DFT results

monocation [Al(C3H2O4)(H2O)4]⁺ in water solution, octahedral, singlet, ligand bound by 2 carboxyl O; ligand, in any protonation state: malonate by ωB97M-V/SMD//B3LYP-D4 with no outer waters => smallest Al–O_carboxyl WBI 0.45, maximum Al–O(carboxyl) Wiberg bond index (WBI) 0.46, lowest Al–H2O bond order (Wiberg) 0.34, highest WBI among the Al–H2O bonds 0.35